Q: What does hybrid DFT (HSE06) give for F on O's site in amorphous In-Ga-Zn oxide (In:Ga:Zn = 3:2:1) (at an O site originally bonded to Ga at 2.00 Å, In at 2.15 Å, In at 2.17 Å, In at 2.23 Å, Fermi level at the conduction band minimum, against ½F2 and ½O2) (remark: a learned potential made the glass; not checked against measurements; one site in one model; includes a lasting rearrangement of the glass)?
A: The formation energy (charge -1) is 0.27 eV.

Q: What does r2SCAN+rVV10 give for the reaction Hf* + SiF4(g) → [1 Si in Hf's place]* + HfF4(g) at a top Hf atom (originally bonded to 6 O) on bare m-HfO2(-111) surface (1.31 nm² cell) (remark: not checked against measurements)?
A: The reaction energy of the conversion is 2.63 eV.

Q: What does B3LYP-D4/C-PCM give for TS3 for Ge–Si cleavage by HF in the SiGe cluster model Ge(SiH3)(OH)2-SiH3 in aqueous solution (3 further explicit waters, etchant at 1 mol/L, associative path; at this point: 2 H transfers)?
A: The Ge-Si distance (bond to the leaving group) is 4.096 Å and the magnitude of the imaginary frequency is 918 cm-1.

Q: What does ωB97X-D3(BJ) give for gaseous BaCl2⁺ (doublet, cation of: barium dichloride)?
A: The Ba-Cl distance (center to ligand) is 2.754 Å and the Cl-Ba-Cl angle is 56 degrees.